an O vacancy near the interface of amorphous Al2O3 on amorphous InGaZn4O7, 0.7 Å into the amorphous Al2O3 from interface 1; HISS (remark: one site in one model; a metastable level in HSE06; includes a wider rearrangement of the stack; the same calculation in HSE06 missed its lab check); (+1/0) charge transition level above the a-InGaZn4O7 VBM 3.10 eV
an O vacancy with added S near the interface of amorphous HfO2 on amorphous InGaZn4O7, 0.6 Å into the amorphous InGaZn4O7 from interface 1; HISS (remark: one site in one model; the glass itself may hold the carrier; includes a wider rearrangement of the stack; the same calculation in HSE06 missed its lab check); (+4/0) charge transition level above the a-InGaZn4O7 VBM 2.55 eV; (+2/0) charge transition level above the a-InGaZn4O7 VBM 2.54 eV